DFT results

Calculations on ordered AuGaSe0.5S1.5 [C2, #5] with r2SCAN meta-GGA yield a hole mass (along b) of 0.86 m_e, a hole mass (at 2° from the normal to the bc plane) of 1.1 m_e and a hole mass (at 2° from c) of 4.8 m_e.
Calculations on KLiNpTe3 [P21/m] with r2SCAN+rVV10 yield an electron effective mass of 14.00 m_e.
With r2SCAN meta-GGA, we obtain for CoSc3 [Immm, #71] a formation energy of -0.11 eV/atom.
With HSE06 hybrid DFT, we obtain for KLiZrO3 [Cmcm] a theoretical least direct gap of 5.58 eV and a theoretical band gap with spin-orbit coupling of 5.27 eV.
With r2SCAN meta-GGA, we obtain for FeRh4PdGa2 [P4/mmm] a magnetic moment of 0.75 μB/atom.
Calculations on AgCuLa3 [Cmcm, #63] with r2SCAN meta-GGA yield a volume of 28.7 Å³/atom.
Calculations on Ge2In3La3Mn [P-62m, #189] with r2SCAN meta-GGA yield a field gradient Vzz (Ge) of -12.4 ×10²¹ V/m², a field gradient's asymmetry (Ge) of 0.00, a quadrupole coupling size (Ge) of 58.7 MHz and a highest NQR line (Ge) of 9.79 MHz.
Calculations on Ba3Cu2Sn4 [C2/m, #12] with r2SCAN meta-GGA yield an interband ε2 (3 eV) of 11 and an interband ε2 (5 eV) of 6.6.